PBEsol predicts that interstitial In in zinc-blende ZnS (F-43m) (in the lowest form on its migration path) (remark: a rival form or path lies close; not checked against measurements) has a lowest principal value of the elastic dipole (positive if it expands the crystal) (charge +1, Fermi level at the valence band top) of 11.2 eV, a middle principal value of the elastic dipole (positive if it expands the crystal) (charge +1, Fermi level at the valence band top) of 18.1 eV and a highest principal value of the elastic dipole (positive if it expands the crystal) (charge +1, Fermi level at the valence band top) of 18.1 eV. DD-PBE0 on HSE06 geometries predicts that a nearest-neighbor N_O–Y_Zr pair in monoclinic ZrO₂ (P2₁/c) (charge +3, spin 1/2, on the O site with 3 Zr at a mean 2.09 Å, about C1 symmetry, nucleus: Zr with 7 O at 2.02 to 2.31 Å and 1 N at 2.62 Å, 2.62 Å from the atom with the most spin) has a quadrupole coupling eQVzz/h of ⁹¹Zr of 50.8 MHz and a net spin on the atom (in its Voronoi cell) of 0.000 electrons. RPBE + harmonic transition-state theory on rescaled rev-vdW-DF2 geometries and vibrations gives P out-diffusion at the Rh(100) surface (1.7 P atoms/nm², from the most stable site 2.15–4.3 Å below the surface to the most stable surface site) (remark: not checked against measurements; a host atom moved far off its site; the saddle leads to a state with a displaced host atom) a log10 of the rate constant in s⁻¹ (200 °C) of 9.3, a log10 of the rate constant in s⁻¹ (300 °C) of 9.9 and a log10 of the rate constant in s⁻¹ (400 °C) of 10.3. PBEsol ΔSCF on r2SCAN geometries gives a nearest-neighbor Ga_As–V_As pair in ZB GaAs (charge -1, atom: As with 4 Ga at 2.43 to 2.47 Å, 4.0 Å from the defect) (remark: such values missed their lab check; one k-point can split like atoms by about 0.3 eV) a core-level As 3d binding-energy shift (relative to the perfect crystal) of -0.34 eV. rev-vdW-DF2 predicts that MoO2I2 adsorbed on Mo(321) precovered with 5.4 Si per nm² (1.11 nm² cell) (remark: this method missed its lab check on clean surfaces; it may split as it lands) has an adsorption energy (negative if bound) of -4.49 eV. r2SCAN ΔSCF on r2SCAN+rVV10 geometries gives an O atom (in C7H17HfN2O2; bonded to C and Hf; one of 2 alike) of the adsorbed product of the step O-Hf(NEtMe)3* + HCOOH → O-Hf(NEtMe)2(O2CH)* + HNEtMe (earlier: Hf(NEtMe)4 binds at O-H and loses NEtMe as HNEtMe) on α-cristobalite SiO2(101) with 4.9 single silanols per nm² (coverage 0.61 per nm²) (remark: not checked against measurements; the product may have lower forms; less sure, as electrons probably drifted into a level that the hole pulls down) a core-level O 1s binding-energy shift (relative to O bonded to C in gaseous HCOOH) of -0.41 eV and a final-state (screening) part of the O 1s shift (relative to O bonded to C in gaseous HCOOH) of -1.57 eV. PBEsol ΔSCF on r2SCAN geometries predicts that a nearest-neighbor Nb_Hf–Sn_Hf pair in monoclinic HfO₂ (P2₁/c) (charge +1, atom: O with 1 Sn at 2.07 Å, 1 Nb at 2.08 Å and 1 Hf at 2.10 Å, 2.1 Å from the defect) (remark: such values missed their lab check) has a core-level O 1s binding-energy shift (relative to the same site in the perfect crystal) of 0.40 eV and a core-level O 1s binding-energy shift (relative to the mean over O's sites in the perfect crystal) of 0.17 eV. ωB97M-V//ωB97X-D3(BJ) predicts that the gas-phase reaction MoCp2 + SiH3NHSiH3 → MoH(N(SiH3)2)Cp2 (second reactant: a molecular model of an imide bridge; surface modeled: silicon nitride) (remark: not checked against measurements) has an activation enthalpy at 298 K (from separated reactants, triplet path) of 132.1 kJ/mol. DD-PBE0 on HSE06 geometries gives Cl on O's site next to Ge on Al's site in alpha-Al2O3 (R-3c) (charge +1, spin 1/2, about C1 symmetry, nucleus: O with 3 Al at 1.86 to 1.97 Å and 1 Ge at 2.21 Å, 2.21 Å from the atom with the most spin) (remark: this charge is never the stable one) an isotropic ¹⁷O hyperfine coupling a of -34.5 MHz, an axial ¹⁷O hyperfine coupling b (A∥ = a + 2b) of -8.45 MHz and a net spin on the atom (in its Voronoi cell) of 0.051 electrons. rev-vdW-DF2//r2SCAN+rVV10 predicts that the etch step H(g) → H (on the site's neighbour Ge), with the surface's Ge-Ge parted (the first reaction of H• near the Ge-Ge back bond of (*Ge)2(*GeBr)GeBr) on (2×1)-reconstructed Ge(100) surface with each dimer atom capped by a single Br (1.28 nm² surface cell) (remark: not checked against measurements) has an adsorption energy before reaction (negative if bound) of -0.10 eV and a reaction energy (from the separated reactants to the product) of -1.22 eV. HSE06 on r2SCAN+rVV10 geometries predicts that polar orthorhombic (Pca21) HfO2 with La on 6.25% of the cation sites and compensating vacancies on 1.56% of the O sites (clamped to the polar phase's (001) plane at -2% biaxial strain, in its own lowest orientation, one quasi-random Hf30La2O63 cell) (remark: not checked against measurements) has a highest filled level relative to the polar Pca21 film's (aligned at the anions) of -0.07 eV and a lowest empty level relative to the polar Pca21 film's (aligned at the anions) of -0.07 eV. r2SCAN predicts that the recoil ejection of SiBr from the surface of Si(100)-(2×1), with one H on each dimer atom, then modified (H replaced by Br: 5.1 per nm²) (kick along the outward normal to the group SiBr as a whole, which has 3 Si-Si bonds to the surface and whose Si lies 2.08 Å below the highest atom, 1.18 nm² cell at 0 K) has a mean length of its Si-Si bonds to the surface (before the kick) of 2.38 Å, a Si-Br bond length within the group (before the kick) of 2.23 Å and a total Bader charge of the group (before the kick) of -0.07 e. HSE06 gives O interstitial near SiO₂ on both polar faces of Al₀.₂₅Ga₀.₇₅N (0.3 Å into the amorphous SiO2 from interface 2, the N face, (000-1), of Al0.25Ga0.75N against SiO2, bonded to 1 Ga + 1 O + 1 Si at charge +2, bonded to 1 Ga + 1 Si at charge -2) (remark: one site in one model; the defect moves or rebonds away from this site; not converged with the cell's size; an unsure charge correction; its depth differs with its charge; this method missed its lab check) an effective correlation energy U (charge -1) of -2.13 eV. LDA on r2SCAN+rVV10 geometries gives an unsupported (101̄0) nanosheet of 6 cation layers taken from the wurtzite polymorph of ZnO (P6_3mc) (2 × 1 lateral supercell, no passivation, Ga_Zn ×1 and N_O ×1 per 34 Å² cell, dopants in the outermost cation plane) (remark: not checked against measurements) a solution energy (taking up β-Ga2O3 and NH3 and giving off wurtzite ZnO and H2O) of 0.697 eV per Ga and a change on doping in the vacuum-level step (face near the dopants minus far face) of -0.31 eV. r2SCAN+rVV10 gives SiF₄ on clean Cu(100) (molecularly adsorbed at 0.99 per nm²) a net Bader charge on the adsorbate of -0.07 e and a work function change on adsorption of -0.12 eV. HSE06 on r2SCAN geometries predicts that Sb_Ga-doped α-Ga₂O₃ (R-3c) at 3.12% Ga-site occupancy (1.3×10^21 cm^-3) (neutral dopants on a regular lattice, r2SCAN cell of the dopant-free crystal, SOC off) (remark: not checked against measurements; the conduction band edge is ill-defined) has a shift on doping of the lowest level into which the conduction band edge splits of -1.951 eV, a spectral weight of the lowest level into which the conduction band edge splits of 24 %, a shift on doping of the second-lowest level into which the conduction band edge splits of 0.363 eV and a spectral weight of the second-lowest level into which the conduction band edge splits of 75 %.